Calculated properties

At the r2SCAN+rVV10 level, monoclinic Ca2W3O8(110) surface in Cm shows a surface energy of 1.38 J/m².